First-principles data

compound & case & method & remark & number of the slab's bonds left broken (between the atoms that remain, after relaxing) & number of new bonds in the slab (between the atoms that remain, after relaxing) \\
\hline
initially bare TiN(100), after adding 8.4 O per nm² & one impact of a neutral 25 eV Ar atom, straight down the normal, aimed 1.91 Å off the O atom sitting 0.2 Å above the top and 0.89 Å off the N atom sitting 2.0 Å below the top, slab at 0 K & r2SCAN molecular dynamics & not checked against measurements; one trajectory, not a mean & 3 & 4 \\